[PBEsol] tetragonal SrScIn [P4/nmm]: enthalpy of formation = -0.34 eV per atom
[SevenNet-l3i5 (machine-learned potential)] monoclinic ScTi3Co2Ni6 [Cm]: enthalpy of formation = -0.41 eV per atom
[SevenNet-l3i5 (machine-learned potential)] tetragonal Zr2AgAl2 [P4/mbm] (remark: doubtful: it relaxed to a cell whose proportions differ from the given one's by over 8%): enthalpy of formation = -0.32 eV per atom
[vdW-DF2] rhombohedral InGa6P7 [R3] (remark: doubtful: it includes the strain energy of another functional's geometry): enthalpy of formation = -0.34 eV per atom
[PET-MAD-S 1.6+D3(BJ) (machine-learned potential)] rhombohedral Al5GaAsP5 [R3]: enthalpy of formation = -0.65 eV per atom
[PET-OMat-S (machine-learned potential)] Sn2Ge2S6SeTe [Cm]: enthalpy of formation = -0.22 eV per atom
[MACE-MPA-0 (machine-learned potential)] monoclinic Sr2ZnO3 [C2/c]: enthalpy of formation = -2.42 eV per atom
[PET-OMAD-S (machine-learned potential)] monoclinic SnSSe [C2/c] (remark: doubtful: it includes the strain energy of another functional's geometry): enthalpy of formation = -0.39 eV per atom